DFT results

With DFT-PBE, we obtain for the (010) face of orthorhombic O2 V1 in Pnma, #62 (7.7 Å thick layer) a max. atomic spin moment ms of 1.203 μB.

With r2SCAN+rVV10, we obtain for a sheet of tetragonal Mo1 O5 V1 in P4/n, #85 (1L) a max. atomic spin moment ms of 0.628 μB.

Calculations on a neutral vacant Bi site (site 1 of 2) in trigonal Bi2 Ge1 Sb2 Te7 in P3m1, #156 (supercell of 48 atoms) with rVV10 yield a max. atomic spin moment ms of 0.097 μB.

Calculations on Ga substituting for Zn in Zn4SeS3 in P-43m (1 in 16) with DFT (LDA) yield a max. atomic spin moment ms of 0.185 μB.

Calculations on Mn2P2As3BrCl2 in Cm with DFT-HSE06 yield a max. atomic spin moment ms of 4.348 μB.

With DFT-PBE, we obtain for hexagonal Co3 Ge2 Hf3 Si1 in P6̄, #174 (remark: doubtful) a max. atomic spin moment ms of 0.330 μB.

Calculations on a sheet of GeCr2SiSe6 with DFT-HSE06 yield a max. atomic spin moment ms of 3.194 μB.

Calculations on cubic F3 Fe1 Li1 in P2₁3, #198 with DFT-PBEsol yield a max. atomic spin moment ms of 3.651 μB.

With DFT-PBE, we obtain for a sheet of Cl3 Cr1 a max. atomic spin moment ms of 2.694 μB.

Calculations on a neutral Ti vacancy in KLaTi2O6 in P4/mmm (40-atom cell) with DFT-r2SCAN yield a max. atomic spin moment ms of 0.627 μB.

Calculations on a neutral vacant Mo site in tetragonal Mo1 O6 W1 in P4mm, #99 (supercell of 32 atoms) with DFT-PBE (remark: doubtful) yield a max. atomic spin moment ms of 2.000 μB.

Calculations on a neutral Ge vacancy (site 3 of 5) in SiGe5N8 in Pm (28-atom cell) with DFT-PBEsol (remark: doubtful) yield a max. atomic spin moment ms of 0.695 μB.

Calculations on a neutral vacant Ga site (site 1 of 5) in trigonal Al1 Ga5 Sb6 in P3m1, #156 (supercell of 36 atoms) with DFT-PBEsol yield a max. atomic spin moment ms of 0.092 μB.

With DFT-PBE, we obtain for rhombohedral Al1 Bi1 Fe2 O6 in R3, #146 a max. atomic spin moment ms of 3.720 μB.

With LDA+U, we obtain for a sheet of orthorhombic Br1 Cr1 S1 in Pmmn, #59 (2L) a max. atomic spin moment ms of 2.985 μB.

With DFT-r2SCAN, we obtain for the (001) face of cubic V₄GaS₈ (4.8 Å thick layer) a max. atomic spin moment ms of 1.285 μB.